{"compound": "o-HfO₂", "space_group": "No. 29", "system": "carbon incorporated on the oxygen sublattice, charge +1, spin 1/2, on the O site with 4 Hf at a mean 2.18 Å, about C1 symmetry, nucleus: Hf with 6 O at 2.05 to 2.25 Å and 1 C at 2.36 Å, 2.36 Å from the atom with the most spin", "method": "PBEsol on HSE06 geometries", "remark": "the electron may be partly the host's own; the isotropic part lacks core polarization", "¹⁷⁷Hf isotropic hyperfine parameter a_iso [MHz]": 72.2, "¹⁷⁷Hf anisotropic hyperfine parameter b (A∥ = a + 2b) [MHz]": 7.81}